Simulation summary

r2SCAN on HSE06 geometries run on w-AlN, Y dopant on an Al site next to a Mg dopant on an Al site, charge +1, spin 1, about C1 symmetry, nucleus: Mg with 4 N at 1.96 to 2.11 Å, part of the defect, 2.1 Å from the atom with the most spin finished: ²⁵Mg quadrupolar coupling constant C_Q = -15.2 MHz, net unpaired spin inside the atomic Voronoi polyhedron = 0.029 electrons